First-principles data

| Compound | System | Method | Remark | Harmonic wavenumber [cm-1] |
|---|---|---|---|---|
| (101) surface of α-cristobalite SiO2 with 4.9 Q³ silanols/nm² | band of the bend of OH bonded to Si (one mode per cell) at the reacting site after the step O-HfCl3* + MeOH → O-HfCl2(OMe)* + HCl (earlier: HfCl4 binds at O-H and loses Cl as HCl), supercell cross-section 1.6 nm² | rev-vdW-DF2 | such values missed their lab check in r2SCAN+rVV10; the product may have lower forms | 1032 |